Calculated properties

rhombohedral AlAu₄Ag₂Y (R3̄m) / DFT-r2SCAN (remark: elastically unstable) / elastic constant (C11) 160 GPa / elastic constant (C12) 101 GPa / elastic constant (C13) 84.0 GPa / elastic constant (C33) 178 GPa / elastic constant (C44) -2.0 GPa / elastic constant (C14) -3.9 GPa
tetragonal GdCsTe₄ (P4/nbm) / r2SCAN+rVV10 / band centre from the valence band top (filled shells, Te 5s) -11.36 eV / electrons per atom (filled shells, Te 5p) 4.4 / band centre from the valence band top (filled shells, Te 5p) -2.85 eV
orthorhombic NH₄Al(CO₃)(OH)₂ (Pnma) / r2SCAN+rVV10 / bulk over shear modulus 2.89 / longitudinal sound speed 5.92 km/s / transverse sound speed 2.88 km/s / mean sound speed 3.24 km/s / Debye temperature 485 K / minimum lattice thermal conductivity 1.6 W/(m K)
Tl2TiCl2F4 (C2/m) / DFT-r2SCAN / electron density of states mass 19 m_e / effective density of conduction states at 300 K 2.1e+21 per cm³ / distance to the next conduction band 0.00 eV / hole mass 1.4 m_e / hole density of states mass 3.7 m_e / effective density of valence states at 300 K 1.8e+20 per cm³
monoclinic Be₂MgK₂Se₄ (C2/m) / DFT-HSE06 / computed band gap 3.62 eV
orthorhombic C₄H₄CuO₆ (P2₁2₁2) / DFT-HSE06 / sizes of the largest moments within atomic spheres (Cu) 0.78 μB
orthorhombic CuPt₂Pd (Imma) / DFT-r2SCAN / energy of formation -0.12 eV per atom
tetragonal Ni₃La₄Sb₈ (P4̄m2) / r2SCAN+rVV10 / mean Bader basin volume (La) 22.7 Å³ / mean Bader basin volume (Ni) 14.7 Å³ / mean Bader basin volume (Sb) 31.3 Å³
tetragonal Sn₄Cu₄Zr₃ (I4̄2m) / DFT-r2SCAN / absorption of a small sphere in water (400 to 700 nm) 13 μm²/μm³ / absorption of a small sphere in water (700 to 1350 nm) 3.1 μm²/μm³
triclinic C₃₈H₃₀Ge₂O₂Pt (P1̄) / r2SCAN+rVV10 / electrons per atom (filled shells, H 1s) 0.7 / band centre from the valence band top (filled shells, H 1s) -5.88 eV / electrons per atom (filled shells, C 2p) 2.9 / band centre from the valence band top (filled shells, C 2p) -4.68 eV / electrons per atom (filled shells, O 2p) 4.3 / band centre from the valence band top (filled shells, O 2p) -7.23 eV
cubic TlLiCs₂Br₆ (Fm3̄m) / r2SCAN+rVV10 / volume 32.5 Å³ per atom
cubic Ga₃OsTb (Pm3̄m) / DFT-r2SCAN / elastic constant (C11) 200 GPa / elastic constant (C12) 99.3 GPa / elastic constant (C44) 89.1 GPa